cubic Ru2TaIn (Fm-3m) / r2SCAN+rVV10 / mean atomic volume 15.7 Å³/atom
Ba3HgTe3 (P4/nmm) / r2SCAN+rVV10 / mean atomic volume 40.4 Å³/atom
BaIrSb2 (Cmcm) / r2SCAN+rVV10 / mean atomic volume 27.0 Å³/atom
monoclinic MgZnSe4 (P2_1/c) / r²SCAN / mean atomic volume 21.7 Å³/atom
orthorhombic NaCdZn2GaSe4S (P2_12_12_1) / r²SCAN / mean atomic volume 23.7 Å³/atom
Bi30MoSbSe40S8 (P1) / r2SCAN+rVV10 / mean atomic volume 29.6 Å³/atom
orthorhombic Re3Al2Si4 (Fmmm) / r²SCAN / mean atomic volume 13.3 Å³/atom
orthorhombic CuV2O5 (Pnma) / r²SCAN / mean atomic volume 11.6 Å³/atom
triclinic PbGe7O16 (P1), no spin / HSE / mean atomic volume 16.3 Å³/atom
Ti30W7N39 (P-31m) / r²SCAN / mean atomic volume 9.7 Å³/atom
tetragonal KSr4Ti2Ta6Ru16Sn8 (I4/mmm) / r2SCAN+rVV10 / mean atomic volume 20.2 Å³/atom
monoclinic K2CuPO4 (C2/m) / HSE / mean atomic volume 16.5 Å³/atom